First-principles data

Task: estimate the HSE06@PBE result for SnGe5N8 in I-4.
Answer: calculated band gap 2.73 eV

Q: What does RPBE give for Ti3VSi8 in Amm2 (-0.8% biaxial strain in the (001) plane)?
A: The calculated band gap is 0.00 eV.

Q: What does hybrid DFT (HSE06) give for tetragonal SrAgAs in P4<sub>2</sub>/mmc?
A: The calculated band gap is 1.16 eV.

Q: What does PBE+D3(BJ) give for trigonal Pb<sub>2</sub>CGe in P3m1 (remark: without LO-TO splitting)?
A: The highest zone-center phonon frequency is 432 cm-1.

Task: estimate the WC result for hexagonal LaH<sub>2</sub>F in P6/mmm (+1.6% strain along [11-20], no Poisson relaxation).
Answer: energy relative to the unstrained cell 1.237 meV/atom and uniaxial stress, positive in tension 1.679 GPa

Task: estimate the DFT (PBEsol) result for Co in Fm-3m (started as Fmmm).
Answer: density 9.380 g/cm³, mean distance to the nearest neighbour 2.453 Å, lattice constant a 3.469 Å and shortest distance from Co to another atom 2.453 Å
As measured, Co (Fm-3m) has a density of 8.8 g/cm³ (fcc, 298 K) and a = 3.55 Å (fcc, 298 K).

Task: estimate the rev-vdW-DF2 result for ZrNb2N3 in I4/mmm (remark: doubtful: it includes the strain energy of another functional's geometry).
Answer: formation energy -1.49 eV/atom

Q: What does DFT (PBEsol) give for monoclinic AgLiF<sub>2</sub> in Cm (-2.4% uniaxial strain parallel to [100])?
A: The energy relative to the unstrained cell is 1.135 meV/atom and the uniaxial stress, positive in tension is -1.200 GPa.

Task: estimate the PET-MAD-S 1.6 (machine-learned potential) result for rutile WO<sub>2</sub> in P4<sub>2</sub>/mnm.
Answer: lowest optical phonon at the zone centre (negative if imaginary) 142.1 cm⁻¹

Q: What does MACE-MPA-0+D3(BJ) (machine-learned potential) give for monoclinic SnSiO<sub>4</sub> in C2 (remark: without LO-TO splitting)?
A: The highest zone-center phonon frequency is 1111 cm-1.

Task: estimate the DFT (PBE) result for tetragonal Sc<sub>2</sub>O<sub>2</sub>Se in I4/mmm.
Answer: volume 15.0 Å³/atom

Q: What does DFT (PBE) give for orthorhombic PtSnS<sub>4</sub> in Imma ([100]–[010] shear strain: +1.5%) (remark: doubtful)?
A: The mean electron effective mass is 0.46 m_e.